First-principles data

potassium yttrium copper sulfide KY₂CuS₄ (space group Cmcm, No. 63), (001) face, top layer half a layer of KCuS, then S by r2SCAN → occupied surface-state level above the bulk VBM 0.48 eV, mean in-plane tensile surface stress 0.1 N/m
CsNb(PO₄)₂(112̄) surface (space group C2/m, No. 12), top layer 2 O, then O by r2SCAN → occupied surface-state level above the bulk VBM 0.94 eV, mean in-plane tensile surface stress 0.4 N/m
magnesium tantalum nitride MgTa₂N₄ (space group Cmcm, No. 63), (100) face, top layer 0.5 N (out of MgTa₂N₄), then MgTa₂N₃.₅ (out of MgTa₂N₄) and MgTa₂N₄ by r2SCAN → occupied surface-state level above the bulk VBM 0.12 eV, mean in-plane tensile surface stress -0.2 N/m
trirutile magnesium antimonate(110) surface, top layer 3 O, then Mg₂Sb₄O₆ by r2SCAN → occupied surface-state level above the bulk VBM 0.81 eV, energy of the lowest unoccupied surface state below the CBM 0.24 eV, mean in-plane tensile surface stress 0.3 N/m
barium hexafluoroplatinate (BaPtF₆) (space group R3̄m, No. 166), (011̄2) face, top layer F, then 2 F by r2SCAN → occupied surface-state level above the bulk VBM 0.67 eV, energy of the lowest unoccupied surface state below the CBM 0.11 eV, mean in-plane tensile surface stress 0.8 N/m
xenotime yttrium phosphate(101) surface (space group I4₁/amd, No. 141), top layer Y, then 2 O by r2SCAN → occupied surface-state level above the bulk VBM 0.38 eV, mean in-plane tensile surface stress 1.0 N/m
Ba₂ZnSi₂O₇(001) surface (space group C2/c, No. 15), top layer O, then Ba and SiO by r2SCAN → occupied surface-state level above the bulk VBM 0.81 eV, energy of the lowest unoccupied surface state below the CBM 0.28 eV, mean in-plane tensile surface stress 0.3 N/m
lanthanum iron nitride LaFeN₂ (space group P3₁21, No. 152), (011̄2) face, top layer N, then N and FeN by r2SCAN → occupied surface-state level above the bulk VBM 0.27 eV, energy of the lowest unoccupied surface state below the CBM 0.44 eV, mean in-plane tensile surface stress 0.5 N/m
KCu2(SO4)2(OH)2 (space group C2/m), (001) surface, ending in half a plane of KO2 over S by r2SCAN → occupied surface-state level above the bulk VBM 0.15 eV, mean in-plane tensile surface stress 0.7 N/m
WOF₃(100) surface (space group P2₁2₁2₁, No. 19), top layer F (out of OF), then F, F, W, O (out of OF), OF, W, F, F, F, F, W, OF and OF by r2SCAN+U → occupied surface-state level above the bulk VBM 0.79 eV, mean in-plane tensile surface stress -0.1 N/m
α-MnMoO4-type chromium vanadate(010) surface, top layer 2 O (out of 6 O), then Cr, half a layer of V, 4 O (out of 6 O) and Cr₂V₂O₄ by r2SCAN+U → occupied surface-state level above the bulk VBM 0.46 eV, energy of the lowest unoccupied surface state below the CBM 0.22 eV, mean in-plane tensile surface stress 1.1 N/m
InSbSe₃(102) surface (space group Pnma, No. 62), top layer Se, then InSbSe by r2SCAN+rVV10 → occupied surface-state level above the bulk VBM 0.11 eV, energy of the lowest unoccupied surface state below the CBM 0.27 eV, mean in-plane tensile surface stress 0.3 N/m
lanthanum molybdenum oxide LaMoO₄ (space group C2/c, No. 15), (010) face, top layer 2 O, then La by r2SCAN+U → occupied surface-state level above the bulk VBM 0.40 eV, mean in-plane tensile surface stress 1.1 N/m
ordered Ga₁.₅Al₀.₅O₃(011̄2) surface (space group R3̄, No. 148), top layer 2 O, then 2 Ga by r2SCAN → occupied surface-state level above the bulk VBM 1.02 eV, energy of the lowest unoccupied surface state below the CBM 0.20 eV, mean in-plane tensile surface stress 0.6 N/m
BaAgSF(101) surface (space group P4/nmm, No. 129), top layer Ba, then AgF by r2SCAN → occupied surface-state level above the bulk VBM 0.18 eV, mean in-plane tensile surface stress -0.1 N/m
BaMnB2O5 (space group P21/c), (11-1) surface, ending in half a plane of Ba over O by r2SCAN+U → occupied surface-state level above the bulk VBM 0.25 eV, energy of the lowest unoccupied surface state below the CBM 0.48 eV, mean in-plane tensile surface stress -0.1 N/m
lithium hydrogen selenite (LiHSeO₃) (space group P2₁2₁2₁, No. 19), (001) face, top layer O, then Li by r2SCAN → occupied surface-state level above the bulk VBM 0.16 eV, mean in-plane tensile surface stress -0.1 N/m
barium manganese sulfide Ba₂MnS₃ (space group Pnma, No. 62), (101) face, top layer Ba, then 2 S and BaS by r2SCAN+rVV10 → occupied surface-state level above the bulk VBM 0.22 eV, mean in-plane tensile surface stress -0.2 N/m
Zn3BeO4 (space group Pmn21), (010) surface, ending in O over Zn by r2SCAN → occupied surface-state level above the bulk VBM 0.56 eV, mean in-plane tensile surface stress -1.4 N/m
yttrium oxyfluoride (YOF) (space group Pnma, No. 62), (101) face, top layer Y, then F by r2SCAN → occupied surface-state level above the bulk VBM 0.13 eV, energy of the lowest unoccupied surface state below the CBM 0.69 eV, mean in-plane tensile surface stress 1.1 N/m
ZnInON(010) surface (space group Pmc2₁, No. 26), top layer InO, then ZnN by r2SCAN → occupied surface-state level above the bulk VBM 0.18 eV, mean in-plane tensile surface stress -0.7 N/m
Dy₂O₂(CN₂) (space group P3̄m1, No. 164), (011̄1) face, top layer O, then N by r2SCAN (remark: 4f levels left out) → occupied surface-state level above the bulk VBM 0.27 eV, mean in-plane tensile surface stress 1.4 N/m
cesium neodymium tetraphosphate (CsNdP₄O₁₂) (space group P2₁, No. 4), (001) face, top layer O, then P and O by r2SCAN (remark: 4f levels left out) → occupied surface-state level above the bulk VBM 0.47 eV, mean in-plane tensile surface stress 0.2 N/m
Pr(HF)(BF₄)₂F(100) surface (space group P2₁/m, No. 11), top layer F (out of F₃B), then F, B (out of FB), 2 F, F (out of FB), F₂B (out of F₃B) and Pr by r2SCAN (remark: 4f levels left out) → occupied surface-state level above the bulk VBM 1.04 eV, energy of the lowest unoccupied surface state below the CBM 0.51 eV, mean in-plane tensile surface stress 0.5 N/m